Computed values

| formula | symmetry | case | theory | remark | calculated energy gap [eV] | lab value |
|---|---|---|---|---|---|---|
| PbMg2CdTeSSe2 | P1 | - | hybrid DFT (HSE06) | - | 2.3 | - |
| KAu (potassium auride) | P$\bar{6}$m2, No. 187 | - | MS1 | - | 1.8 | - |
| NiAlGe | F$\bar{4}$3m, No. 216 | uniaxial ε_[110] = +2.4%, ε$_{⊥}$ = 0 | DFT (r2SCAN) | - | 0.0 | - |
| HfSiO4 | F-43m | - | hybrid DFT (HSE06) | doubtful: two programs disagree under PBEsol | 6.4 | HfSiO4 (amorphous): band gap = 6.0 eV |
| CuAl$_{5}$ | I4/mcm, No. 140 | - | HSEsol | - | 0.0 | - |
| Pt2SnPb | P-6m2 | - | HISS | - | 0.0 | - |
| RbLi2SbBr6 | R-3, #148 | biaxial ε∥ = -0.8%, (0001) plane | MS2 | - | 3.2 | - |
| RuNi$_{2}$Al$_{3}$ | P4/mmm, No. 123 | - | WC | - | 0.0 | - |
| BNbO$_{4}$ | F$\bar{4}$3m, No. 216 | (001)-plane biaxial strain: -1% | HSEsol | - | 6.0 | - |
| PbGe | P3m1 | - | DFT-PBEsol | - | 0.0 | - |
| RbKLi$_{2}$Se$_{2}$ | P4mm, No. 99 | (110)-plane biaxial strain: -3% | MS1 | - | 3.3 | - |
| PbBe$_{2}$ZnSe$_{4}$ | Pm, No. 6 | - | hybrid DFT (HSE06) | - | 0.9 | - |
| Rh$_{3}$Cu | P4/mmm, No. 123 | - | r²SCAN+rVV10 | - | 0.0 | - |
| YScIn$_{2}$N$_{4}$ | Pmm2, No. 25 | uniaxial ε_[001] = -3%, ε$_{⊥}$ = 0 | evGW0@r²SCAN | - | 2.6 | - |
| MgLa$_{2}$Ga$_{3}$ | P4/mmm, No. 123 | - | WC | - | 0.0 | - |
| Ti$_{2}$ZnGa$_{3}$ | R$\bar{3}$m, No. 166 | - | HSE12s+SOC | - | 0.0 | - |
| TaV$_{2}$ | Cmcm, No. 63 | - | HSEsol+SOC | - | 0.0 | TaV2 (C-15, Fd-3m): band gap = 0 eV (a metal, no gap) |
| PtPdSe$_{4}$ | C2/m, No. 12 | (100)-plane biaxial strain: +1.5% | HISS | - | 0.0 | - |
| AlGaNAs | Pmc2$_{1}$, No. 26 | - | hybrid DFT (HSE06) | - | 0.6 | - |
| Ti$_{5}$Ru | P4/mmm, No. 123 | - | LDA+SOC | - | 0.0 | - |
| spinel CdIn2O4 | Fd-3m | - | r²SCAN+D3(BJ) | - | 1.6 | - |
| Sc$_{2}$InAlN$_{4}$ | C2/m, No. 12 | - | GLLB-SC | - | 3.4 | - |
| anatase-type zirconia | I4$_{1}$/amd, No. 141 | - | hybrid DFT (HSE06) | - | 5.6 | ZrO2 (phase not stated): band gap = 5.68 eV |
| Cs$_{2}$AuAs | Cmcm, No. 63 | - | GW (G0W0 from HSE06) | - | 1.8 | - |